Simulation summary

Calculations on the reaction HCN* → CH* + N* on Ru(0001) precovered with 7.9 F per nm² (1.02 nm² cell) with rev-vdW-DF2 (remark: not checked against measurements) yield a reaction energy relative to isolated adsorbed species, without coadsorbate interactions of -1.29 eV.
With RPBE//rev-vdW-DF2, we obtain for MoO(CH2CHCH2)* dissociation to Mo(CH2CHCH2)* + O* at the (110) surface of molybdenum (remark: this method puts whole depositions too far uphill) a reaction energy relative to isolated adsorbed species, without coadsorbate interactions of 0.20 eV.